## InAlS3 (#194), neutral Vac(In), 30-atom cell
DFT (PBE) results
remark: doubtful: the moment doesn't fit the electron count, so bands are partly filled on this k-mesh
theoretical largest eigenvalue gap in the neighborhood of the Fermi level: 1.389 eV
theoretical energy gap between occupied and unoccupied states: 0.000 eV

## rutile GeO2 (P42/mnm), Fe substituting for Ge, 1 in 8
r2SCAN+rVV10 results
remark: doubtful: it includes the strain energy of another functional's geometry
substitution energy: 1.65 eV

## ordered Hg0.5Zn0.5Se (#156), (11-20) surface plane, 8.3 Å film
DFT (PBE) results
conduction band minimum below the vacuum level: 4.32 eV

## InNbSe2Te2 (#10), Cl(Te), 1 in 8
rev-vdW-DF2 results
remark: doubtful: it includes the strain energy of another functional's geometry
substitution energy: -1.45 eV